DFT results

According to r2SCAN, La3ZnAl3Si2 (No. 189) has a DOS within ~0.2 eV of EF of 0.350 states/eV per atom.